Computed values

tetragonal hafnium titanium nitride (HfTi2N3) (space group I4/mmm, No. 139), biaxial ε∥ = +2.25%, (001) plane
functional: DFT-LDA
DOS within ~0.2 eV of EF: 0.408 states/eV per atom

AlGa7PAs7 (space group Cm)
functional: GGA-PBE
harmonic mean of the directional hole effective masses: 0.093 mₑ

monoclinic Co2Ag3Cu intermetallic (space group P2/m, No. 10), P = 1.5 GPa
functional: GGA-PBEsol
DOS within ~0.2 eV of EF: 0.920 states/eV per atom
spin polarization P close to the Fermi level: -67.31 %
maximum spin magnetic moment on a single atom: 1.708 μB

hafnium selenide (HfSe2), freestanding sheet, +1% equibiaxial in-plane strain
functional: GLLB-SC
calculated smallest direct gap: 2.319 eV

orthorhombic ordered WGe0.5Si1.5 (space group Amm2, No. 38), biaxial ε∥ = -3%, (100) plane
functional: GGA-PBE
calculated VBM–CBM gap: 0.00 eV

monoclinic tantalum platinum selenide (TaPtSe4) (space group P2/m, No. 10), P = 1 GPa
functional: r²SCAN+rVV10
volume per atom: 22.3 Å^3/atom

hexagonal magnesium cobalt germanide (MgCo6Ge6) (space group P6/mmm, No. 191), biaxial ε∥ = +1.5%, (0001) plane
functional: GGA-PBEsol
lattice strain Δd/d0 of the (0001) planes: -0.645 %

beta-Si3N4 (space group P63/m), -1% uniaxial strain along [0001]
functional: SevenNet-l3i5 (machine-learned potential)
strain energy per atom: 1.557 meV/atom
uniaxial stress (tension positive): -4.734 GPa

orthorhombic Zn2Cd4SeTe5 (space group Pmm2, No. 25)
functional: GLLB-SC
calculated VBM–CBM gap: 1.41 eV

C14 NbMn2, ferromagnetic order
functional: GGA-PBEsol
magnetization M: 0.17 μ_B/atom

monoclinic palladium nickel germanide (PdNiGe2) (space group P21/m, No. 11), +3% equibiaxial strain in (001), other strain components zero
functional: GGA-PBEsol
DOS within ~0.2 eV of EF: 0.328 states/eV per atom
strain energy per atom: 24.75 meV/atom
average in-plane stress (σxx + σyy)/2 (tensile > 0): 8.585 GPa

tetragonal vanadium molybdenum nitride (VMoN2) (space group P4/mmm, No. 123)
functional: DFT-LDA
remark: doubtful
mean magnitude of the group velocity on the Fermi surface: 3.991 10⁵ m/s